Simulation summary

According to PBE, the (100) facet of orthorhombic AuSn2Sb2 [Aea2] (9.9 Å film) (remark: doubtful: it includes the strain energy of another functional's geometry) has a surface energy per unit area of 0.27 J m⁻².
According to PET-OMat-S (machine-learned potential), the (010) surface of CdMnZnTe3 [Imm2] (6.6 Å film) has a surface energy per unit area of 0.27 J m⁻².